Relaxed structures from a DFT study of interstitial Ca at the 30° Shockley partial in Si (Fd-3m)

They can include metastable forms and reference structures, such as a clean host or a free molecule. Learned potentials proposed many of the starting structures, and made any amorphous part.

The defect in the perfect supercell (CaSi576), relaxed in r2SCAN:
577
Lattice="20.0042 -18.8602 0 20.0042 18.8602 0 0 0 15.3993" pbc="T T T"
Si 20.007 -16.499 0
Si 22.229 -15.717 0.001
Si 22.229 -13.359 0.001
Si 15.564 -13.346 0.001
Si 17.788 -12.565 0
Si 24.451 -12.577 0
Si 11.115 -10.21 -0.001
Si 17.786 -10.21 0
Si 24.447 -10.218 0.003
Si 13.339 -9.426 -0.001
Si 20.01 -9.428 -0.001
Si 26.669 -9.441 -0.001
Si 13.339 -7.07 -0.001
Si 20.011 -7.072 -0.001
Si 8.891 -6.285 -0.001
Si 15.562 -6.287 -0.001
Si 22.233 -6.286 -0.001
Si 28.9 -6.291 0.005
Si 8.891 -3.929 -0.001
Si 15.563 -3.931 -0.001
Si 22.233 -3.929 -0.001
Si 35.563 -3.925 0.005
Si 4.444 -3.144 -0.001
Si 11.115 -3.146 -0.001
Si 17.787 -3.147 -0.001
Si 24.455 -3.141 0
Si 4.444 -0.788 -0.001
Si 11.115 -0.79 -0.001
Si 17.787 -0.791 -0.001
Si 24.453 -0.783 0
Si 37.793 -0.775 -0.001
Si 31.097 -0.703 0.037
Si 0.007 0.002 0.003
Si 6.668 -0.006 0
Si 13.339 -0.006 -0.001
Si 20.008 -0.002 -0.001
Si 26.673 0.007 0.003
Si 33.347 0.027 0.007
Si 6.666 2.349 -0.001
Si 13.339 2.35 -0.001
Si 20.008 2.355 -0.001
Si 26.674 2.365 0.001
Si 33.346 2.381 0.006
Si 8.89 3.13 0.001
Si 15.564 3.129 0
Si 22.229 3.143 -0.001
Si 28.892 3.161 0.004
Si 35.571 3.16 0
Si 8.887 5.484 0
Si 15.565 5.483 0.003
Si 22.229 5.501 -0.001
Si 28.894 5.515 0
Si 11.112 6.263 0.005
Si 17.784 6.279 0.001
Si 24.45 6.289 -0.001
Si 31.119 6.295 -0.001
Si 11.111 8.617 0.006
Si 17.785 8.637 0.003
Si 24.45 8.646 -0.001
Si 13.361 9.348 0.037
Si 20.005 9.427 0
Si 26.672 9.436 -0.001
Si 20.003 11.785 0
Si 26.671 11.792 -0.001
Si 22.225 12.573 -0.001
Si 22.225 14.93 -0.001
Si 31.081 -3.052 0.068
Si 13.378 11.696 0.069
Si 18.896 -15.713 1.925
Si 18.895 -13.356 1.925
Si 25.562 -13.363 1.925
Si 14.45 -12.564 1.925
Si 21.118 -12.573 1.925
Si 14.45 -10.209 1.925
Si 21.116 -10.216 1.926
Si 27.782 -10.223 1.924
Si 10.003 -9.425 1.924
Si 16.674 -9.427 1.924
Si 23.337 -9.431 1.927
Si 10.003 -7.069 1.924
Si 16.675 -7.071 1.924
Si 23.342 -7.074 1.924
Si 30.008 -7.087 1.927
Si 12.227 -6.286 1.924
Si 18.899 -6.288 1.924
Si 25.565 -6.288 1.924
Si 32.227 -6.29 1.926
Si 5.555 -3.928 1.924
Si 12.227 -3.93 1.924
Si 18.899 -3.933 1.923
Si 25.565 -3.928 1.924
Si 32.236 -3.925 1.926
Si 7.779 -3.145 1.924
Si 14.451 -3.147 1.924
Si 21.121 -3.144 1.924
Si 27.788 -3.137 1.927
Si 34.455 -3.128 1.928
Si 1.117 -0.785 1.927
Si 7.78 -0.789 1.924
Si 14.451 -0.791 1.923
Si 21.119 -0.787 1.924
Si 27.782 -0.774 1.93
Si 34.455 -0.767 1.928
Si 3.338 0 1.926
Si 10.004 -0.007 1.925
Si 16.675 -0.009 1.924
Si 23.34 0.001 1.925
Si 36.68 0.007 1.924
Si 10.004 2.348 1.925
Si 16.675 2.347 1.925
Si 3.336 2.357 1.925
Si 23.341 2.359 1.924
Si 29.995 2.406 1.944
Si 36.677 2.365 1.924
Si 5.559 3.14 1.925
Si 12.227 3.129 1.926
Si 18.896 3.139 1.924
Si 25.562 3.148 1.925
Si 32.228 3.161 1.93
Si 12.23 5.484 1.929
Si 18.896 5.496 1.925
Si 25.562 5.506 1.924
Si 32.23 5.515 1.927
Si 14.463 6.238 1.944
Si 7.781 6.279 1.924
Si 21.117 6.286 1.924
Si 27.782 6.297 1.925
Si 21.118 8.643 1.925
Si 27.784 8.653 1.924
Si 10.003 9.412 1.927
Si 16.676 9.419 1.93
Si 23.339 9.431 1.924
Si 16.671 11.782 1.928
Si 23.337 11.788 1.924
Si 18.893 12.572 1.924
Si 25.559 12.577 1.923
Si 18.893 14.932 1.924
Si 21.116 15.718 1.925
Si 29.983 0.065 1.964
Si 14.476 8.58 1.964
Si 20.006 -16.501 3.849
Si 22.229 -15.717 3.849
Si 15.56 -13.354 3.849
Si 22.229 -13.359 3.849
Si 17.783 -12.571 3.85
Si 24.452 -12.575 3.849
Si 11.114 -10.207 3.85
Si 17.783 -10.214 3.85
Si 24.451 -10.218 3.849
Si 13.338 -9.425 3.849
Si 20.005 -9.431 3.85
Si 26.674 -9.434 3.849
Si 13.339 -7.07 3.849
Si 20.009 -7.074 3.849
Si 26.676 -7.076 3.848
Si 8.891 -6.284 3.849
Si 15.562 -6.287 3.849
Si 22.231 -6.288 3.849
Si 28.899 -6.289 3.849
Si 8.892 -3.929 3.849
Si 15.563 -3.932 3.848
Si 22.231 -3.93 3.849
Si 28.899 -3.93 3.848
Si 35.564 -3.927 3.85
Si 17.787 -3.151 3.848
Si 4.446 -3.142 3.849
Si 11.115 -3.146 3.849
Si 24.453 -3.143 3.85
Si 31.117 -3.136 3.85
Si 11.116 -0.791 3.849
Si 17.787 -0.796 3.846
Si 31.115 -0.773 3.85
Si 37.788 -0.782 3.849
Si 0.003 0.002 3.85
Si 6.671 -0.002 3.85
Si 13.34 -0.009 3.85
Si 20.006 -0.003 3.848
Si 6.67 2.355 3.849
Si 20.008 2.354 3.849
Si 33.34 2.367 3.85
Si 8.894 3.138 3.849
Si 22.229 3.143 3.848
Si 35.564 3.148 3.849
Si 8.894 5.496 3.849
Si 22.229 5.501 3.848
Si 11.118 6.278 3.85
Si 24.45 6.29 3.849
Si 24.452 8.648 3.848
Si 13.343 9.417 3.85
Si 26.671 9.44 3.847
Si 13.341 11.78 3.85
Si 20.005 11.787 3.85
Si 26.671 11.795 3.847
Si 15.559 12.575 3.849
Si 22.227 12.574 3.849
Si 22.227 14.932 3.85
Si 17.782 15.72 3.849
Si 4.449 -0.786 3.85
Si 24.448 -0.784 3.852
Si 26.668 0.004 3.853
Si 33.339 0.009 3.852
Si 13.341 2.346 3.851
Si 26.672 2.364 3.851
Si 15.569 3.118 3.857
Si 28.886 3.175 3.863
Si 15.572 5.469 3.863
Si 28.89 5.526 3.857
Si 17.785 6.281 3.851
Si 31.117 6.298 3.851
Si 11.119 8.635 3.851
Si 17.79 8.641 3.852
Si 20.01 9.428 3.852
Si 18.894 -15.715 5.774
Si 18.895 -13.357 5.774
Si 25.564 -13.361 5.774
Si 14.448 -12.569 5.774
Si 21.118 -12.574 5.774
Si 14.448 -10.212 5.774
Si 21.118 -10.216 5.774
Si 27.787 -10.22 5.774
Si 10.002 -9.422 5.774
Si 16.671 -9.429 5.774
Si 23.34 -9.432 5.774
Si 10.003 -7.067 5.774
Si 16.673 -7.072 5.774
Si 23.343 -7.074 5.774
Si 30.01 -7.078 5.774
Si 12.226 -6.286 5.774
Si 18.897 -6.289 5.774
Si 25.566 -6.288 5.774
Si 32.231 -6.289 5.774
Si 5.557 -3.927 5.774
Si 12.227 -3.93 5.774
Si 18.897 -3.933 5.774
Si 25.565 -3.93 5.774
Si 32.23 -3.927 5.774
Si 7.781 -3.144 5.774
Si 14.451 -3.149 5.774
Si 21.119 -3.145 5.774
Si 27.787 -3.141 5.774
Si 34.452 -3.138 5.774
Si 1.114 -0.785 5.774
Si 7.783 -0.787 5.774
Si 14.452 -0.794 5.774
Si 21.115 -0.788 5.774
Si 27.785 -0.782 5.774
Si 34.451 -0.779 5.774
Si 3.336 0 5.774
Si 10.006 -0.004 5.774
Si 16.678 -0.02 5.774
Si 23.334 0.001 5.774
Si 30.008 0.006 5.774
Si 36.675 0.004 5.774
Si 16.683 2.331 5.774
Si 3.336 2.357 5.774
Si 10.005 2.353 5.774
Si 23.338 2.359 5.774
Si 30.006 2.368 5.774
Si 36.675 2.362 5.774
Si 5.559 3.142 5.774
Si 12.229 3.135 5.774
Si 18.898 3.137 5.774
Si 25.559 3.148 5.774
Si 32.228 3.153 5.774
Si 12.229 5.491 5.774
Si 18.899 5.496 5.774
Si 25.56 5.507 5.774
Si 32.229 5.51 5.774
Si 7.783 6.282 5.774
Si 14.452 6.276 5.774
Si 21.12 6.285 5.774
Si 27.776 6.313 5.774
Si 14.45 8.638 5.774
Si 21.123 8.643 5.774
Si 27.78 8.664 5.774
Si 10.007 9.424 5.774
Si 16.672 9.427 5.774
Si 23.343 9.432 5.774
Si 16.671 11.786 5.774
Si 23.339 11.789 5.774
Si 18.893 12.574 5.774
Si 25.561 12.577 5.774
Si 18.892 14.932 5.774
Si 21.116 15.718 5.774
Si 20.006 -16.501 7.699
Si 22.229 -15.717 7.698
Si 15.56 -13.354 7.698
Si 22.229 -13.36 7.698
Si 17.783 -12.571 7.698
Si 24.452 -12.575 7.698
Si 11.114 -10.207 7.698
Si 17.783 -10.214 7.698
Si 24.451 -10.218 7.698
Si 13.338 -9.425 7.698
Si 20.005 -9.431 7.697
Si 26.674 -9.434 7.698
Si 13.338 -7.07 7.699
Si 20.008 -7.074 7.698
Si 26.676 -7.076 7.699
Si 8.891 -6.284 7.699
Si 15.562 -6.287 7.699
Si 22.231 -6.287 7.698
Si 28.898 -6.289 7.699
Si 8.892 -3.929 7.699
Si 15.563 -3.932 7.699
Si 22.231 -3.93 7.698
Si 28.899 -3.93 7.7
Si 35.564 -3.927 7.699
Si 17.787 -3.151 7.7
Si 4.445 -3.142 7.698
Si 11.115 -3.146 7.699
Si 24.453 -3.143 7.698
Si 31.117 -3.136 7.699
Si 4.449 -0.786 7.698
Si 11.116 -0.791 7.698
Si 17.787 -0.796 7.701
Si 24.448 -0.784 7.696
Si 31.115 -0.773 7.698
Si 37.788 -0.782 7.699
Si 0.003 0.002 7.698
Si 6.671 -0.002 7.698
Si 13.34 -0.009 7.698
Si 20.006 -0.004 7.699
Si 26.668 0.004 7.696
Si 33.339 0.009 7.697
Si 13.341 2.346 7.696
Si 6.67 2.355 7.698
Si 20.008 2.354 7.699
Si 26.672 2.364 7.697
Si 33.34 2.367 7.698
Si 8.893 3.138 7.698
Si 15.569 3.118 7.69
Si 22.229 3.143 7.7
Si 35.564 3.148 7.699
Si 28.886 3.175 7.685
Si 8.894 5.496 7.699
Si 15.572 5.469 7.685
Si 22.229 5.501 7.699
Si 28.89 5.526 7.69
Si 11.118 6.277 7.698
Si 17.785 6.281 7.697
Si 24.45 6.29 7.699
Si 31.117 6.298 7.697
Si 11.119 8.635 7.696
Si 17.79 8.641 7.696
Si 24.451 8.648 7.7
Si 13.343 9.417 7.698
Si 20.01 9.428 7.696
Si 26.671 9.44 7.701
Si 13.341 11.78 7.699
Si 20.005 11.787 7.698
Si 26.671 11.795 7.7
Si 15.559 12.574 7.7
Si 22.227 12.575 7.699
Si 22.227 14.932 7.698
Si 17.782 15.72 7.699
Si 18.896 -15.713 9.623
Si 18.895 -13.356 9.623
Si 25.562 -13.363 9.623
Si 14.45 -12.564 9.622
Si 21.118 -12.573 9.623
Si 14.45 -10.209 9.623
Si 21.116 -10.216 9.622
Si 27.782 -10.223 9.623
Si 10.003 -9.425 9.624
Si 16.674 -9.427 9.623
Si 23.337 -9.431 9.621
Si 10.003 -7.069 9.624
Si 16.675 -7.071 9.623
Si 23.342 -7.074 9.623
Si 30.008 -7.088 9.62
Si 12.227 -6.286 9.624
Si 18.898 -6.289 9.624
Si 25.565 -6.288 9.624
Si 32.226 -6.291 9.623
Si 5.555 -3.928 9.624
Si 12.227 -3.93 9.624
Si 18.899 -3.933 9.625
Si 25.565 -3.928 9.624
Si 32.236 -3.925 9.622
Si 7.779 -3.145 9.623
Si 14.451 -3.147 9.624
Si 21.121 -3.144 9.624
Si 27.788 -3.137 9.621
Si 34.454 -3.128 9.621
Si 1.117 -0.785 9.621
Si 7.78 -0.789 9.623
Si 14.451 -0.791 9.624
Si 21.119 -0.787 9.624
Si 27.782 -0.774 9.618
Si 34.455 -0.767 9.62
Si 3.338 0 9.622
Si 10.004 -0.007 9.623
Si 16.675 -0.009 9.624
Si 23.34 0.001 9.623
Si 36.68 0.007 9.624
Si 29.982 0.065 9.584
Si 10.003 2.348 9.622
Si 16.676 2.347 9.622
Si 3.336 2.357 9.623
Si 23.341 2.359 9.624
Si 29.995 2.406 9.604
Si 36.677 2.365 9.624
Si 5.559 3.14 9.623
Si 12.227 3.129 9.621
Si 18.896 3.138 9.623
Si 25.562 3.148 9.623
Si 32.228 3.161 9.619
Si 12.23 5.483 9.618
Si 18.896 5.496 9.623
Si 25.562 5.506 9.623
Si 32.23 5.515 9.621
Si 14.463 6.238 9.603
Si 7.781 6.279 9.623
Si 21.117 6.286 9.624
Si 27.782 6.297 9.622
Si 14.475 8.579 9.584
Si 21.118 8.643 9.623
Si 27.784 8.653 9.624
Si 10.002 9.411 9.62
Si 16.675 9.419 9.618
Si 23.339 9.431 9.624
Si 16.67 11.781 9.621
Si 23.337 11.788 9.624
Si 18.893 12.572 9.624
Si 25.559 12.577 9.625
Si 18.893 14.932 9.624
Si 21.116 15.718 9.623
Si 20.007 -16.499 11.548
Si 22.229 -15.717 11.547
Si 22.229 -13.359 11.547
Si 15.564 -13.346 11.547
Si 17.788 -12.565 11.548
Si 24.451 -12.577 11.547
Si 11.115 -10.21 11.549
Si 17.786 -10.21 11.548
Si 24.447 -10.218 11.544
Si 13.339 -9.426 11.549
Si 20.01 -9.428 11.549
Si 26.669 -9.441 11.548
Si 13.339 -7.07 11.549
Si 20.01 -7.072 11.549
Si 8.891 -6.285 11.549
Si 15.562 -6.287 11.549
Si 22.233 -6.286 11.549
Si 28.9 -6.291 11.543
Si 8.891 -3.929 11.549
Si 15.563 -3.931 11.549
Si 22.233 -3.929 11.549
Si 35.562 -3.925 11.543
Si 4.443 -3.144 11.549
Si 11.115 -3.146 11.549
Si 17.787 -3.148 11.549
Si 24.455 -3.141 11.548
Si 31.081 -3.052 11.48
Si 4.444 -0.788 11.549
Si 11.115 -0.79 11.548
Si 17.787 -0.792 11.549
Si 24.453 -0.783 11.548
Si 37.793 -0.775 11.548
Si 31.097 -0.704 11.511
Si 0.007 0.001 11.545
Si 6.668 -0.006 11.548
Si 13.339 -0.006 11.549
Si 20.008 -0.002 11.549
Si 26.673 0.007 11.545
Si 33.347 0.027 11.541
Si 6.666 2.349 11.548
Si 13.339 2.35 11.548
Si 20.008 2.355 11.549
Si 26.674 2.365 11.547
Si 33.346 2.381 11.542
Si 8.89 3.13 11.547
Si 15.564 3.129 11.548
Si 22.229 3.143 11.549
Si 28.893 3.161 11.545
Si 35.571 3.16 11.548
Si 8.886 5.484 11.548
Si 15.565 5.483 11.544
Si 22.229 5.501 11.549
Si 28.894 5.515 11.548
Si 11.111 6.263 11.542
Si 17.784 6.279 11.547
Si 24.45 6.289 11.549
Si 31.119 6.295 11.549
Si 11.11 8.617 11.54
Si 17.785 8.637 11.545
Si 24.45 8.646 11.549
Si 13.36 9.347 11.511
Si 20.005 9.427 11.548
Si 26.672 9.436 11.549
Si 13.378 11.695 11.48
Si 20.003 11.785 11.548
Si 26.671 11.792 11.549
Si 22.225 12.573 11.549
Si 22.225 14.93 11.549
Si 26.674 -7.079 11.55
Si 28.895 -3.925 11.552
Si 15.564 12.569 11.552
Si 17.784 15.722 11.55
Si 18.914 -15.689 13.474
Si 25.544 -13.387 13.473
Si 18.907 -13.338 13.473
Si 14.45 -12.566 13.473
Si 21.128 -12.562 13.473
Si 27.736 -10.279 13.473
Si 14.45 -10.21 13.473
Si 21.124 -10.208 13.473
Si 10.003 -9.425 13.473
Si 16.674 -9.427 13.473
Si 23.346 -9.427 13.473
Si 29.931 -7.164 13.474
Si 10.003 -7.069 13.473
Si 16.675 -7.071 13.473
Si 23.346 -7.07 13.473
Si 12.227 -6.286 13.473
Si 18.898 -6.288 13.473
Si 25.569 -6.284 13.473
Ca 32.233 -5.108 13.473
Si 5.556 -3.929 13.473
Si 12.227 -3.93 13.473
Si 18.899 -3.931 13.473
Si 25.567 -3.926 13.474
Si 7.779 -3.145 13.473
Si 14.451 -3.147 13.473
Si 21.121 -3.144 13.473
Si 27.785 -3.128 13.474
Si 34.532 -3.051 13.474
Si 32.231 -2.358 13.474
Si 1.108 -0.789 13.473
Si 7.78 -0.789 13.473
Si 14.451 -0.791 13.473
Si 21.12 -0.787 13.473
Si 27.782 -0.767 13.474
Si 34.499 -0.703 13.474
Si 3.33 -0.008 13.473
Si 10.003 -0.006 13.473
Si 16.675 -0.008 13.473
Si 23.342 0.001 13.473
Si 29.999 0.028 13.474
Si 36.727 0.063 13.473
Si 3.326 2.346 13.473
Si 16.675 2.347 13.473
Si 10.003 2.35 13.473
Si 23.341 2.359 13.473
Si 30.001 2.382 13.474
Si 36.701 2.404 13.474
Si 5.546 3.123 13.473
Si 12.227 3.134 13.473
Si 18.896 3.139 13.473
Si 25.563 3.148 13.474
Si 32.231 3.154 13.474
Si 12.227 5.491 13.473
Si 18.895 5.497 13.473
Si 25.562 5.505 13.473
Si 32.231 5.51 13.473
Si 7.757 6.24 13.473
Si 14.457 6.262 13.473
Si 21.117 6.285 13.474
Si 27.782 6.297 13.473
Si 14.459 8.617 13.473
Si 21.116 8.643 13.473
Si 27.783 8.653 13.473
Si 9.958 9.348 13.473
Si 16.675 9.411 13.474
Si 23.338 9.431 13.473
Si 12.228 11.002 13.475
Si 16.673 11.772 13.474
Si 23.337 11.788 13.473
Si 18.892 12.57 13.473
Si 25.559 12.575 13.473
Si 18.89 14.928 13.473
Si 21.113 15.714 13.473
Si 26.675 -7.078 15.397
Si 28.894 -3.925 15.395
Si 15.564 12.57 15.396
Si 17.784 15.722 15.397
